DFT results

We ran HSE06 hybrid DFT on ordered Sn0.25Si0.75 (Fmm2) (remark: doubtful: it includes the strain energy of another functional's geometry) and found that its mixing energy relative to Si and Sn in the I4/mmm structure is 99.79 meV atom⁻¹.